{"compound": "ordered PbNb0.5Ta0.5O3", "space_group": "P4/mmm", "method": "SevenNet-0 (machine-learned potential)", "formation energy from the elements [eV/atom]": -2.0}
{"compound": "CSi7", "space_group": "Amm2", "method": "PET-OMat-S (machine-learned potential)", "formation energy from the elements [eV/atom]": 0.2}
{"compound": "MgO4Se", "space_group": "Cmcm", "method": "r2SCAN meta-GGA", "remark": "doubtful: it includes the strain energy of another functional's geometry", "formation energy from the elements [eV/atom]": -1.6, "observed": "MgO4Se (phase not stated): formation enthalpy = -968.51 kJ/mol (298 K)"}
{"compound": "cubic HfO3Pb", "system": "started as Pm-3m", "method": "SevenNet-0 (machine-learned potential)", "formation energy from the elements [eV/atom]": -2.6}
{"compound": "CuInNaS3", "space_group": "Imm2", "method": "DFT (PBE)", "formation energy from the elements [eV/atom]": -0.4}
{"compound": "H2Mg2O5Sn", "space_group": "Imm2", "method": "PBE+D3(BJ)", "remark": "doubtful: it includes the strain energy of another functional's geometry", "formation energy from the elements [eV/atom]": -1.8}
{"compound": "AuInO2", "space_group": "P3m1", "method": "DFT (PBE)", "formation energy from the elements [eV/atom]": -0.4}
{"compound": "AsCo", "space_group": "Pnma", "method": "DFT (PBEsol)", "remark": "doubtful: it includes the strain energy of another functional's geometry", "formation energy from the elements [eV/atom]": -0.3, "observed": "formation enthalpy = -56.9 kJ/mol"}
{"compound": "Mo3Se2SnTe6", "space_group": "Imm2", "method": "PET-MAD-S 1.6 (machine-learned potential)", "remark": "doubtful: it includes the strain energy of another functional's geometry", "formation energy from the elements [eV/atom]": -0.2}
{"compound": "ordered Ga2.5In0.5N2As", "space_group": "P3m1", "method": "r2SCAN meta-GGA", "formation energy from the elements [eV/atom]": -0.3}
{"compound": "Ba2ZrTiS6", "space_group": "P-3m1", "method": "rev-vdW-DF2", "formation energy from the elements [eV/atom]": -2.0}
{"compound": "Mg2Zn2S3Se", "space_group": "P3m1", "method": "DFT-LDA", "remark": "doubtful: it includes the strain energy of another functional's geometry", "formation energy from the elements [eV/atom]": -1.1}
{"compound": "ordered In0.5Ga0.5Sb", "space_group": "P3m1", "method": "DFT-LDA", "formation energy from the elements [eV/atom]": -0.1}
{"compound": "ordered AlP0.5As0.5", "space_group": "R3m", "method": "PW91", "remark": "doubtful: it includes the strain energy of another functional's geometry", "formation energy from the elements [eV/atom]": -0.6}
{"compound": "AlNPSb", "space_group": "R3m", "method": "DFT-LDA", "formation energy from the elements [eV/atom]": -0.1}
{"compound": "Al2GaN6Sc3", "space_group": "Cm", "method": "DFT (PBEsol)", "formation energy from the elements [eV/atom]": -1.4}
{"compound": "AlGaSe4Zn", "space_group": "I-4", "method": "PET-MAD-S 1.6 (machine-learned potential)", "formation energy from the elements [eV/atom]": -0.9}
{"compound": "Zr3VS8", "space_group": "P2/m", "method": "DFT-LDA", "remark": "doubtful: it includes the strain energy of another functional's geometry", "formation energy from the elements [eV/atom]": -1.5}
{"compound": "FeNi3", "space_group": "Fm-3m", "method": "r2SCAN meta-GGA", "remark": "doubtful: it includes the strain energy of another functional's geometry", "formation energy from the elements [eV/atom]": 0.0}
{"compound": "YNbO4", "space_group": "P2/c", "system": "started as Pc", "method": "DFT (PBEsol)", "formation energy from the elements [eV/atom]": -3.3}
{"compound": "In3Te4", "space_group": "Fd-3m", "method": "DFT-LDA", "formation energy from the elements [eV/atom]": -0.2}
{"compound": "AuPS4", "space_group": "I-4", "method": "DFT (PBE)", "formation energy from the elements [eV/atom]": 0.0}
{"compound": "EuPd2Sn2", "space_group": "P4/nmm", "method": "DFT (PBEsol)", "formation energy from the elements [eV/atom]": -0.8}
{"compound": "S2SeSn3", "space_group": "P-3m1", "method": "r2SCAN meta-GGA", "remark": "doubtful: it includes the strain energy of another functional's geometry", "formation energy from the elements [eV/atom]": -0.4}
{"compound": "S8Se2Sn4Ti", "space_group": "P3m1", "method": "rev-vdW-DF2", "formation energy from the elements [eV/atom]": -0.6}
{"compound": "InLiO", "space_group": "P4/mmm", "method": "DFT (PBE)", "formation energy from the elements [eV/atom]": -1.1}
{"compound": "Al7As5P2", "space_group": "R3m", "method": "DFT (PBE)", "formation energy from the elements [eV/atom]": -0.5}
{"compound": "Al2CaHfO6", "space_group": "I-42m", "method": "SevenNet-l3i5 (machine-learned potential)", "formation energy from the elements [eV/atom]": -3.0}
{"compound": "TiCrC2", "space_group": "P4/mmm", "method": "MACE-MPA-0 (machine-learned potential)", "remark": "not the ground state", "formation energy from the elements [eV/atom]": -0.4}
{"compound": "CNb2P2Ta", "space_group": "Cm", "method": "AM05", "formation energy from the elements [eV/atom]": -0.7}
{"compound": "ordered Sn0.5Ge0.5Pb4", "space_group": "R3m", "method": "r2SCAN meta-GGA", "remark": "doubtful: it includes the strain energy of another functional's geometry", "formation energy from the elements [eV/atom]": 0.2}
{"compound": "ordered Mg0.4Cd0.6O", "space_group": "I-4m2", "method": "TPSS", "remark": "doubtful: it includes the strain energy of another functional's geometry", "formation energy from the elements [eV/atom]": -1.6}